Calculated properties

r²SCAN+rVV10 predicts that the etch step (*Si)GeH2(OH) + H2O(g) → *SiH + GeH2(OH)2(g) (H2O breaking the last Ge-Si back bond) on Si(111), with one H on each top Si atom (1.15 nm² cell) (remark: this method missed its lab check on barriers; the reference surface relaxed to a lower form) has an activation barrier (from the adsorbed state) of 1.77 eV, a transition-state energy (relative to the separated reactants) of 1.41 eV and a reverse barrier (from the adsorbed products) of 1.43 eV.

RPBE//r²SCAN+rVV10 gives the etch step (*O)3SiH + HF(g) → (*O)3SiF + H2(g) (HF replacing H) on α-cristobalite SiO2(101) with 4.9 Si-H per nm² (1.63 nm² supercell) (remark: r2SCAN+rVV10 missed its lab check on barriers) an activation barrier (from the adsorbed state) of 1.57 eV, a transition-state energy (relative to the separated reactants) of 1.53 eV and a reverse barrier (from the adsorbed products) of 2.73 eV.

RPBE//r²SCAN+rVV10 gives the etch step (*Ge)2(*GeH)Si(OH) + HBr(g) → (*Ge)2(*GeH)SiBr + H2O(g) (HBr replacing OH) on Si0.5Ge0.5(100), with OH on each dimer's Si and H on its Ge, on alternate sides of the row (at the Si that starts bonded to O at 1.66, Ge at 2.39, Ge at 2.39 and Ge at 2.46 Å, whose 1.66 Å bond breaks, 1.22 nm² cell) (remark: r2SCAN+rVV10 missed its lab check on barriers; one random arrangement of the alloy) an activation barrier (from the adsorbed state) of 0.78 eV, a transition-state energy (relative to the separated reactants) of 0.69 eV and a reverse barrier (from the adsorbed products) of 0.91 eV.

RPBE//r²SCAN+rVV10 predicts that the etch step (*N)2SiF2 + CH3F(g) → (*N)SiF3 + *N(CH3) (CH3F breaking the Si-N back bond; once the site has reacted with 1 HF) on amorphous Si$_{3}$N$_{4}$ surface with 4.3 F/nm² and 4.3 NH/nm² (Si site with initial bond lengths Si-F 1.58, 1.58 Å and Si-N 1.72, 1.74 Å, breaking the 1.72 Å bond, 1.16 nm² cell) (remark: r2SCAN+rVV10 missed its lab check on barriers; its edge-sharing tetrahedra may be unusually reactive; one patch of a glass that a learned potential made; one site of one small amorphous model; the surface is metastable, as it has a lower form) has an activation barrier (from the adsorbed state) of 2.91 eV, a transition-state energy (relative to the separated reactants) of 2.96 eV, a reverse barrier of 3.29 eV and an overall barrier (largest rise from any state to a later one) of 2.96 eV.

rev-vdW-DF2//r²SCAN+rVV10 predicts that the reaction Mo(C6H6)2 → Mo(C6H6)* + C6H6 on amorphous Al$_{2}$O$_{3}$ surface with an OH density of 7.2 nm⁻² (1.11 nm² surface unit cell) (remark: r2SCAN+rVV10 missed its lab check on barriers; a higher saddle may lie on the way; a lower path may exist; one patch of a glass that a learned potential made; the slab has a lower form) has an activation barrier (from the adsorbed state) of 1.87 eV.